Calculations on a Pca2_1 HfO2 (111) slab in vacuum (5 cation layers) (polar axis c, with 1 × (O replaced by 2 Cl) on each face per 45 Å² cell) with r2SCAN+rVV10 (remark: not checked against measurements) yield a mean bond length of Cl bound to 2 cations (at the polarization's positive face) of 2.69 Å, a mean Bader charge of Cl bound to 2 cations (at the polarization's positive face) of -0.69 e, a mean bond length of Cl bound to 3 cations (at the polarization's positive face) of 2.73 Å, a mean Bader charge of Cl bound to 3 cations (at the polarization's positive face) of -0.70 e, a mean bond length of O bound to 2 cations (at the polarization's positive face) of 1.98 Å and a mean Bader charge of O bound to 2 cations (at the polarization's positive face) of -1.25 e.